At the DFT-PBEsol level, TaSi4C5 in R3m shows a ρ of 5.277 g/cm3, a mean NN distance of 1.912 Å, a cell length a of 3.134 Å, a cell length c of 39.20 Å and a Ta-site bond length averaged over the 4 nearest neighbours of 2.059 Å.